First-principles data

[r2SCAN+rVV10] wurtzite AlN with 4.17% Sr and 4.17% Ti on the cation sublattice, zero stress, one Al44Sr2Ti2N48 SQS supercell, best unconstrained minimum-energy path found for switching 48 f.u.: volume per cation site (at the transition state) = 21.91 Å³, c/a ratio (at the transition state) = 1.602, computed band gap (at the transition state) = 2.49 eV
[HSE] wurtzite GaN (P63mc), O on N's site next to interstitial H, net spin 1 μB at charge +1 and 0 μB at charge 0, in a metastable form at charge +1 (remark: one charge is never the lowest (negative U); the pair isn't bound at some charges; such values missed their lab check): relaxation energy (charge +1, from the geometry of charge 0) = 0.91 eV, Huang Rhys factor (charge +1, from the geometry of charge 0) = 22, effective phonon energy (charge +1, along the +1/0 configuration coordinate) = 38 meV, relaxation energy (charge 0, from the geometry of charge +1) = 1.23 eV, Huang Rhys factor (charge 0, from the geometry of charge +1) = 25, effective phonon energy (charge 0, along the +1/0 configuration coordinate) = 47 meV
[HSE06 ΔSCF on r2SCAN+rVV10 geometries] bare monoclinic ZrO2(-111), C atom (bonded to 3 H and C) of intact adsorbed BuSH, coverage 0.75 per nm² (remark: not checked against measurements; at best metastable, as a reacted form is lower): core-level C 1s binding-energy shift (relative to C bonded to 3 H and C in gaseous BuSH) = -0.93 eV
[HSE06-D3(BJ)//r2SCAN+rVV10] β-Si3N4(0001) surface with 6.0 NH2/nm² and 6.0 NH/nm², reaction N-H* + Al2Me6 → N-Al2Me5* + CH4 (first ligand exchange), lateral cell size 1.50 nm² (remark: not checked against measurements; a bond of the adsorbed molecule has already changed): adsorption energy before reaction (negative if bound) = -1.29 eV
[TASK] interstitial H near the SiO2/Si0.5Ge0.5(001) interface, with the Si0.5Ge0.5 strained to Si, amorphous SiO2 layer, 0.9 Å away from interface 2, bonded to 1 oxygen when the charge is +1 and to 1 silicon when it is -1 (remark: one site in one model; one charge is only metastable; its rebonding leaves an atom further out short of a bond; the same calculation in HSE06 missed its lab check): transition level above valence band of Si0.5Ge0.5 (+1/0) = -0.23 eV
[rev-vdW-DF2] Ir(MeCp)(cod) adsorbed on Ir(100), cod: 1,5-cyclooctadiene: zero-point energy change on adsorption = -0.07 eV, net Bader charge on the adsorbate = 0.24 e, work function change on adsorption (one adsorbate per 1.86 nm²) = -1.61 eV, highest harmonic wavenumber of the adsorbate = 3101 cm-1
[PBEsol on HSE06 geometries] zinc-blende GaP (F-43m), O on P's site next to Zn on Ga's site, charge -1, spin 1/2, about Cs symmetry, nucleus: Ga with 3 P at 2.38 to 2.39 Å, with the most spin (remark: this charge is never the stable one): net spin on the atom (in its Voronoi cell) = 0.306 electrons
[r²SCAN] SiO2 (P3121), α-quartz structure, in shear on (01-11) along [-12-1-3], other stresses relaxed (remark: the indices depend on the axes' setting, which may be turned 180° about c from the usual one; on a coarse k-mesh that may miss the band edges): band gap (at r2SCAN's first peak of stress) = 4.91 eV